Computed values

Compound, Space group, Theory, Average Mg-site bond length (4 nearest neighbors) [Å]
ordered Mg0.25Hg0.25Zn0.5Te, "Cm, No. 8", PBE, 2.804
ordered Mg0.75Hg0.25Se, "Pm, No. 6", PBEsol, 2.573
ordered Mg0.5Zn0.5S0.75Se0.25, "Pm, No. 6", PBE, 2.475
ordered MgS0.1Se0.8Te0.1, "Cm, No. 8", PBEsol, 2.581
MgSc2ZrO6, "P21/c, No. 14", PBEsol, 2.009
MgMnTe2, "Cm, No. 8", PBEsol, 2.772
ordered MgS0.25Se0.5Te0.25, "Pm, No. 6", PBEsol, 2.597
ordered MgSe0.25Te0.75, "Pm, No. 6", PBEsol, 2.736